Calculated properties

* Mg2Sr3BaSb4 [Cm]: sX-LDA calculated smallest direct gap 1.323 eV